First-principles data

α-cristobalite SiO2(101) with 4.9 single silanols per nm², reaction O-Co(iPr-amd)* + H2S → O-Co(SH)* + HiPr-amd (co-reactant's ligand exchange; following O-H* + Co(iPr-amd)2 → O-Co(iPr-amd)* + HiPr-amd; the grafted Co is bonded to one O and one OH of the surface; iPr-amd = N,N'-diisopropylacetamidinato), 1.63 nm² cell | transition-state theory on ωB97M-V//r²SCAN+rVV10 (remark: r2SCAN+rVV10 missed its lab check on barriers; the products lie above the transition state; the reference surface isn't in its lowest form; the reference surface relaxed to a lower form) | common logarithm of the barrier-crossing frequency per free site, in s⁻¹, from the gas at 1 Torr and 100 °C 4.5 | common logarithm of the barrier-crossing frequency per free site, in s⁻¹, from the gas at 1 Torr and 200 °C 3.9 | common logarithm of the barrier-crossing frequency per free site, in s⁻¹, from the gas at 1 Torr and 300 °C 3.5 | common logarithm of the barrier-crossing frequency per free site, in s⁻¹, from the gas at 1 Torr and 400 °C 3.2 | log₁₀ of the first-order rate constant for reaction from the adsorbed state, in s⁻¹, at 100 °C 9.7 | log₁₀ of the first-order rate constant for reaction from the adsorbed state, in s⁻¹, at 200 °C 10.1
H-terminated Ge(111) (one H per surface Ge atom), etch step (*Ge)SiH(OH)2 + H2O(g) → *GeH + SiH(OH)3(g) (H2O breaking the last Si-Ge back bond), 1.25 nm² cell | transition-state theory on HSE06-D3(BJ)//r²SCAN+rVV10 (remark: r2SCAN+rVV10 missed its lab check on barriers) | log10 of the elementary-step rate per free surface site in s⁻¹ from the gas at p = 1 Torr and T = 25 °C -11.7 | log10 of the elementary-step rate per free surface site in s⁻¹ from the gas at p = 1 Torr and T = 250 °C -5.8 | log10 of the elementary-step rate per free surface site in s⁻¹ from the gas at p = 1 Torr and T = 600 °C -2.5 | base-10 logarithm of the first-order rate constant in s⁻¹ for reaction of the adsorbed reactant at 25 °C -7.2 | base-10 logarithm of the first-order rate constant in s⁻¹ for reaction of the adsorbed reactant at 250 °C 1.1 | base-10 logarithm of the first-order rate constant in s⁻¹ for reaction of the adsorbed reactant at 600 °C 5.5